## Cu2GaScO4 (P-3m1)
vdW-DF-cx results
E_f: -1.97 eV per atom

## monoclinic BaMn₂Al₉ intermetallic (C2/c, No. 15)
DFT-PBE results
cell parameter a: 6.639 Å
lattice constant b: 21.19 Å
lattice parameter c: 6.638 Å
conventional-cell β: 97.20 deg

## Ag3VO4 (P-1), +2% biaxial strain in the (001) plane
DFT-r2SCAN results
directionally averaged hole effective mass (harmonic mean): 1.239 m₀
strain energy per atom: 1.699 meV per atom
average in-plane stress (tensile positive): 1.068 GPa

## rhombohedral I1 Mg2 P1 (R3m, No. 160)
PBE+D3(BJ) results
remark: doubtful
directionally averaged hole effective mass (harmonic mean): 0.456 m₀